First-principles data

At the optB88-vdW//r2SCAN+rVV10 level, a full inhibitor layer of trichloro(propyl)silane (bound by Si(nPr)Cl3 + H* → SiC3H7Cl2* + HCl) on amorphous Al₂O₃ with 7.2 OH/nm² (1.11 nm² cell, 2.7 molecules per nm²) (remark: r2SCAN+rVV10 missed its lab check on layers' densities and losses; one patch of a glass that a learned potential made; the slab has a lower form) shows a total reaction energy of the layer divided by its number of molecules of -1.08 eV and an energy change on re-adsorption of the most loosely bound inhibitor molecule of -1.06 eV.

According to r2SCAN+rVV10, Hf₀.₅Zr₀.₅O₂ with the monoclinic P21/c structure, Y acceptors on 6.25% of the cation sublattice, O-site vacancies (1.56%) providing charge compensation (clamped to the polar phase's (111) plane at 0% biaxial strain, in its own lowest orientation, one quasi-random Hf15Zr15Y2O63 cell) (remark: not checked against measurements; the monoclinic phase is strongly distorted) has an orientationally averaged static dielectric constant, clamped cell of 26.8, a clamped static ε⊥, with the long axis at approx. 55° and the twofold axis at approx. 55° to the film normal and the normal within its acute angle of 24.6, an average high-frequency dielectric constant ε∞ of 4.67, an ε_min^S (static, smallest principal value) of 17.5, an intermediate principal value of the clamped static dielectric tensor of 24.5 and a largest principal static dielectric constant at fixed strain of 38.4.